Computed values

BaSrHfZrO6 in Pmmm was studied in DFT-HSE06, where its calculated energy band gap equals 4.98 eV.

The (110) facet of TiTaRu2 in P4/mmm (4.3 Å thin film) was studied in DFT-PBEsol, where its mean NN distance equals 2.544 Å, its film thickness (nucleus to nucleus) equals 2.168 Å and its minimum atomic pair distance r_min equals 2.540 Å.